At the GGA-PBEsol level, a neutral Sn-on-Mg antisite (next to 12 Mg) in Mg14YSn (P-6m2) (32-atom cell, from the pure elements) shows a defect formation enthalpy ΔHf of -0.39 eV.
At the r²SCAN level, a neutral vacant N site (next to 4 Hf and 2 Sc) in Sc₃Hf₅N₈ (#166) (32-atom cell, from the pure elements) (remark: doubtful) shows a defect formation enthalpy ΔHf of 4.00 eV.
At the HSE level, a neutral vacant Al site (next to 2 N) in Ga₃Al₃NAs₅ (#6) (24-atom cell, from the pure elements) (remark: doubtful: it includes the strain energy of another functional's geometry) shows a defect formation enthalpy ΔHf of 3.45 eV.
At the r²SCAN level, a neutral Si-on-Ru antisite defect (14-fold site) in WRu₅Si₄ (#123) (40-atom cell, from the pure elements) shows a defect formation enthalpy ΔHf of 4.09 eV.
At the PET-MAD-S 1.6 (machine-learned potential) level, a neutral vacant S site (site 4 of 5) in Pb₃Cd₃S₅Se (#1) (24-atom cell, from the pure elements) shows a defect formation enthalpy ΔHf of 2.54 eV.
According to HSE, a neutral Al-on-Ga antisite defect (next to 4 N) in Ga₂Al₄N₅As (#8) (24-atom cell, from the pure elements) (remark: doubtful: it includes the strain energy of another functional's geometry) has a defect formation enthalpy ΔHf of -1.70 eV.
According to HSE, a neutral Ga-on-Hf antisite defect in Hf₂MoGa₅ (#139) (32-atom cell, from the pure elements) (remark: doubtful: it includes the strain energy of another functional's geometry) has a defect formation enthalpy ΔHf of 1.80 eV.
At the GGA-PBEsol level, a neutral vacant Al site in Zn₃Al (#123) (32-atom cell, Al-rich) (remark: doubtful) shows a defect formation enthalpy ΔHf of 0.34 eV.